* Am2OCl8 (Immm): r2SCAN+rVV10 states at Fermi level with spin-orbit coupling 0.40 per eV per atom